DFT results

compound; space group; case; method; calculated widest DOS gap near the Fermi level EF [eV]; calculated E_gap (HOMO-LUMO) [eV]; measured
ordered Hf0.75Zr0.25Se1.25Te0.75; P1, No. 1; -; HISS; 0.257; 0.257; -
NbSeI3; C2/c; -; HISS; 1.927; 1.927; -
ZnSb2; P43212, No. 96; Cd substituting for Zn (Cd_Zn), 1-in-8 replacement; HSE12; 1.386; 1.386; -
tetragonal rutile stannic oxide; -; -; HSE; 2.931; 2.931; band gap 3.5 eV (n-type electrode)